Computed values

formula & symmetry & system & method & result \\
\hline
cubic strontium tin fluoride (SrSnF$_6$) & Fm-3m, No. 225 & (001) surface plane, film 13.1 angstroms in thickness & SCAN+rVV10 & IP 9.40 eV \\
monoclinic MoSi$_3$C$_4$ & Cm, No. 8 & (010) surface plane, film 4.6 angstroms in thickness & PET-OMat-S (machine-learned potential) & surface energy per unit area 2.03 J/m^2 \\